PBEsol run on ordered InGa0.5Al0.5S3 (P-6m2, No. 187) (remark: doubtful) finished: hole mass (harmonic mean over directions) = 0.798 m_e
PET-OMat-S (machine-learned potential) run on ordered Hf0.25Zr0.75O2 (P-4m2, No. 115), +2.4% uniaxial strain along [110] finished: energy relative to the unstrained cell = 7.933 meV/atom, uniaxial stress, positive in tension = 9.193 GPa